Within DFT (r2SCAN), orthorhombic Mg3CuGe2 [Pnma] is found to have an avg. Bader vol. (Mg) of 7.0 Å³, an avg. Bader vol. (Cu) of 20.9 Å³ and an avg. Bader vol. (Ge) of 35.3 Å³.
Within DFT (r2SCAN), PdAu2Sn4 [R-3m] is found to have a resistivity × MFP, worst axis of 15.3 ×10⁻¹⁶ Ω m².
Within DFT (r2SCAN), monoclinic Ti4Cr2C3As3 [C2/c] is found to have an As 4s PDOS per atom integrated over occupied states of 1.6, a centroid of the occupied As 4s PDOS (EF = 0) of -11.49 eV, an As 4p PDOS per atom integrated over occupied states of 3.7 and a centroid of the occupied As 4p PDOS (EF = 0) of -3.66 eV.
ZrTa2Te6 [C2/m] was studied in r2SCAN+rVV10, where its avg. Bader vol. (Zr) equals 14.7 Å³, its avg. Bader vol. (Ta) equals 16.0 Å³ and its avg. Bader vol. (Te) equals 34.7 Å³.
cubic Fr2CuAsCl6 [Fm-3m] was studied in r2SCAN+rVV10, where its shortest Cu–Cl distance equals 2.52 Å, its shortest As–Cl distance equals 2.55 Å and its shortest Fr–Cl distance equals 3.59 Å.
Within DFT (r2SCAN), LaAuGa2 [Cmcm] (remark: metallic, and in good metals electrons carry most of the heat) is found to have a ratio of bulk to shear moduli (K/G) of 2.12, a speed of sound (longitudinal) of 4.00 km/s, a transverse sound velocity of 2.15 km/s, an average sound velocity of 2.41 km/s, a Debye temp. of 255 K and a minimal lattice thermal conductivity (k_min) of 0.59 W/m·K.
Within DFT (r2SCAN), orthorhombic Sc3Hf [Imm2] is found to have a net magnetization of 0.16 T and an electron spin polarisation at εF of -8 %.
tetragonal TaNb14Al [P4/mmm] was studied in DFT (r2SCAN), where its C_abs/V of a small sphere in water (400–700 nm) equals 14 μm²/μm³ and its C_abs/V of a small sphere in water (700–1350 nm) equals 3.1 μm²/μm³.
monoclinic NaSr2AlP3 [C2/m] was studied in r2SCAN with spin–orbit coupling, where its hole-band spin splitting equals 0.00 meV, its spin-splitting coefficient αVB equals 0.00 eV Å, its conduction-band spin splitting equals 0.00 meV and its spin-splitting parameter α of the conduction band equals 0.00 eV Å.
Within r2SCAN+rVV10, orthorhombic Sr2CaPt [Cmcm] is found to have a shortest Ca–Pt distance of 2.88 Å and a shortest Sr–Pt distance of 3.18 Å.
Within DFT (r2SCAN), BaPtPuO6 [P-31c] is found to have a Pu 5f PDOS per atom integrated over occupied states of 4.8, a Pu 5f-band center vs. VBM (occupied states) of -1.96 eV, an O 2p PDOS per atom integrated over occupied states of 4.7 and an O 2p-band center vs. VBM (occupied states) of -3.30 eV.
Within DFT (r2SCAN), orthorhombic NaYbSiO4 [Pnma] is found to have a me* (DOS) of 19 m0, an electron effective density of states (Nc) at 300 K of 2e+21 per cm³, a gap to the next-higher conduction band in the same spin channel of 0.00 eV, an E_CBM(opposite spin) − E_CBM of 3.73 eV, a hole effective mass of 3.7 m0 and a hole density-of-states effective mass of 2.5 m0.
ScCu8Ga3 [P3m1] was studied in DFT (r2SCAN), where its avg. Bader vol. (Sc) equals 10.6 Å³, its avg. Bader vol. (Cu) equals 12.9 Å³ and its avg. Bader vol. (Ga) equals 15.6 Å³.
Sc4Au3Al [R-3m] was studied in DFT (r2SCAN), where its real part of the dielectric function at 633 nm equals 1.7 and its ε2 at 633 nm equals 14.
cubic ThRu4As12 [Im-3] was studied in DFT (r2SCAN), where its atomic volume equals 18 Å³ per atom.
monoclinic Rb4CuAuP2 [C2/m] was studied in r2SCAN+rVV10, where its magnitude of the Cu quadrupole coupling constant equals 52.4 MHz, its highest nuclear quadrupole resonance frequency of copper equals 26.2 MHz, its P-site Vzz equals 3.30 ×10²¹ V/m² and its EFG asymmetry parameter η at the P site equals 0.11.